Simulation summary

compound; case; method; remark; result
Si₀.₅Ge₀.₅(100)-(2×1):H (one H per dimer atom); etch step (*Ge)(*GeH)(*Si)SiH + H2O(g) → (*GeH)(*Si)SiH(OH) + *GeH (H2O breaking the Si-Ge back bond), silicon atom with starting bonds of 1.49 Å to hydrogen, 2.36 Å to silicon and 2.40 and 2.45 Å to germanium, losing the 2.40 Å bond, 1.22 nm² simulation cell; r2SCAN+rVV10; "this method missed its lab check on barriers; one random arrangement of the alloy"; "activation barrier (from the adsorbed state) 1.41 eV; transition-state energy (relative to the separated reactants) 1.15 eV; reverse barrier 1.09 eV; overall barrier (largest rise from any state to a later one) 1.41 eV"
fluorinated β-Ga2O3(010), with 11.6 F per nm²; ligand transfer F* + NbCl5 → Cl* + NbFCl4, which hands Cl to a top Ga atom (originally bonded to 3 F and 2 O), 1.37 nm² cell; ωB97M-V//r2SCAN+rVV10; "r2SCAN+rVV10 missed its lab check on barriers; a higher saddle may lie on the way; a lower path may exist; the surface is metastable, as it has a lower form"; "activation barrier (from the adsorbed state) 0.47 eV; transition-state energy (relative to the separated reactants) -1.55 eV; reverse barrier (from the adsorbed products) 0.10 eV"
amorphous SiO₂ with 4.1 OH per 100 Å² of surface; reaction O-H* + B2H6 → O-BH2* + BH3* + H2 (with further changes of bonds), 1.45 nm² supercell; optB88-vdW//r2SCAN+rVV10; "r2SCAN+rVV10 missed its lab check on barriers; one patch of a glass that a learned potential made; other bonds change too; the slab has a lower form"; "activation barrier (from the adsorbed state) 0.97 eV; transition-state energy (relative to the separated reactants) 0.46 eV"
surface product of Ru(CpEt)2 + O-H* → O-Ru(CpEt)* + HCpEt on a-Al₂O₃ with 7.2 OH sites per square nanometer; reaction Ru(EtCp)* + H2 → RuH(EtCp)* + H* (with that H on an atom that held the fragment), 1.11 nm² supercell; r2SCAN+rVV10; "not checked against measurements; one patch of a glass that a learned potential made; the adsorbed molecule has a nearly broken bond; the slab has a lower form"; activation barrier (from the adsorbed state) 0.82 eV